First-principles data

According to PBEsol, Ni3CoPt4 (C2/m) has an electronic DOS in a window of about ±0.2 eV centered on the Fermi energy of 1.277 states/eV per atom, a DOS spin polarization near E$_F$ of -47.53 % and a highest spin moment of any atom of 1.925 Bohr magnetons.
According to PBEsol, Ga$_4$AuPt$_3$Sr$_2$ (P$\bar{4}$m2, No. 115) (biaxially strained by +2% in the (001) plane) has an electronic DOS in a window of about ±0.2 eV centered on the Fermi energy of 0.484 states/eV per atom, an E$_{strain}$ of 2.400 meV per atom and a mean in-plane stress σ$_∥$ (positive = tensile) of 0.999 GPa.
At the MS-PBEl level, AlAuTi (P6$_3$/mmc, No. 194) ((10$\bar{1}$0) in-plane biaxial strain of +1.5%, no out-of-plane cell relaxation) shows an electronic DOS in a window of about ±0.2 eV centered on the Fermi energy of 0.881 states/eV per atom, an E$_{strain}$ of 6.809 meV per atom and a mean in-plane stress σ$_∥$ (positive = tensile) of 4.418 GPa.
At the MS-B86bl level, Cu$_2$Ni$_2$Co$_3$ (R3m, No. 160) shows an electronic DOS in a window of about ±0.2 eV centered on the Fermi energy of 0.742 states/eV per atom, a DOS spin polarization near E$_F$ of -59.74 % and a highest spin moment of any atom of 1.842 Bohr magnetons.
At the PBEsol level, NiPt$_5$Co$_4$ (P2/m, No. 10) shows an electronic DOS in a window of about ±0.2 eV centered on the Fermi energy of 1.095 states/eV per atom, a DOS spin polarization near E$_F$ of -56.76 % and a highest spin moment of any atom of 1.839 Bohr magnetons.
At the r2SCAN level, PtCo$_3$Fe (P2$_1$/m, No. 11) ((001) in-plane biaxial strain of +1.5%, no out-of-plane cell relaxation) shows an electronic DOS in a window of about ±0.2 eV centered on the Fermi energy of 0.734 states/eV per atom, a DOS spin polarization near E$_F$ of -58.27 % and a highest spin moment of any atom of 3.028 Bohr magnetons.
At the r2SCAN level, Ga$_2$Sb$_2$Se$_3$Te$_3$ (Imm2, No. 44) (lattice parameters set to Sc$_2$Sb$_2$Se$_3$Te$_3$ values) shows an electronic DOS in a window of about ±0.2 eV centered on the Fermi energy of 0.409 states/eV per atom.
According to r2SCAN, GaSc$_3$ (Immm, No. 71) has an electronic DOS in a window of about ±0.2 eV centered on the Fermi energy of 0.825 states/eV per atom, a Fermi-surface average of v$_F$ of 2.959 10⁵ m/s and a relative energy E$_{rel}$ (reference: P63/mmc structure) of -20.18 meV per atom.